DFT results

Formula, Space group, System, Functional, Work function φ [eV]
Ni9AlB8(111) surface, #63, terminated by Ni over B, r2SCAN, 5.05
CaAl2Ge2(10-10) surface, #164, terminated by AlGe over AlGe, r2SCAN, 5.15
Mg2Ni3P(10-11) surface, #166, terminated by half a plane of Mg over Ni2P, r2SCAN, 3.42
W3B2(110) surface, #127, terminated by half a plane of B over W, r2SCAN, 5.06
skutterudite RhAs3(100) surface, -, terminated by half a plane of As over As and Rh, r2SCAN, 5.13
Hf3Ge2(001) surface, #127, terminated by 2 Hf over HfGe2, r2SCAN, 3.83
La2Te, I4/mmm, "(101) surface, ending in La over La and La", r2SCAN+rVV10, 2.96
Pr2Pd2In(110) surface, #127, terminated by half a plane of Pr over 2 In, r2SCAN, 3.58
YAuSi(0001) surface, #194, terminated by AuSi over Y, r2SCAN, 5.08
BaPdSn3(001) surface, #107, terminated by half a plane of Ba over Sn, r2SCAN, 2.70
RuSb(100) surface, #62, terminated by 2 Ru over Sb, r2SCAN, 4.84
Mo5B2P(101) surface, #140, terminated by half a plane of Mo over B, r2SCAN, 4.38
Y3Cu4Ge4(100) surface, #71, terminated by Y3Cu4Ge4 over Y3Cu4Ge4, r2SCAN, 4.11
La2Mn3Cu9P7(11-20) surface, #174, terminated by MnCu over Cu, r2SCAN, 4.03
Pd5AuGe(100) surface, #123, terminated by Pd3Ge over Pd2Au, r2SCAN, 4.93
Ta4CoP(001) surface, #124, terminated by 4 Ta over CoP, r2SCAN, 4.46
AgCu3V4O12(211) surface, #204, terminated by O over O, r2SCAN, 5.32
LaCu2Ge2(101) surface, #139, terminated by Cu over Ge, r2SCAN, 4.79
Ti3Rh2In3(11-20) surface, #189, terminated by 2 Rh over Ti, r2SCAN, 4.46
LiYGa4(10-10) surface, #187, terminated by Li (out of LiY) over 2 Ga, r2SCAN, 3.34
V7Ge(101) surface, #139, "terminated by V over V, V, V, V, V and V", r2SCAN, 3.83
Ti5Si4(100) surface, #92, terminated by Si over half a plane of Ti and Ti2Si, r2SCAN, 4.21
Nb9PdAs7(21-30) surface, #174, terminated by NbAs (out of Nb2As) over As, r2SCAN, 4.05
MgSi23(100) surface, #223, terminated by Mg (out of MgSi6) over 2 Si, r2SCAN, 4.12